First-principles data

## InP (space group F-43m), Ga on P's site at the P core of the 30° Shockley partial, Burgers vector 1/6⟨112⟩, line along ⟨110⟩, glide plane (111), core structure: glide set, with its core atoms paired along the line, one defect per 16.7 Å of line
r2SCAN results
shortest bond length of Ga at the dislocation core in the 0 charge state: 2.38 angstrom
Löwdin Q(Ga), core site, charge state 0: -0.15 e
lowest-energy site to core center distance (q = 0): 0.8 angstrom
ΔV/V (Voronoi) of its most favorable site in the clean core (q = 0): -3.5 %